Calculated properties

When Zr3Ag4Zn2 (Cccm) is calculated with r2SCAN, the modulus of rigidity (G) is 53 GPa and the Young's modulus is 136 GPa.
We ran r2SCAN on the (041) surface of orthorhombic Tm-Cd-In compound Tm2CdIn5 (Pbam) and found that its γ_surf is 0.9 J/m^2.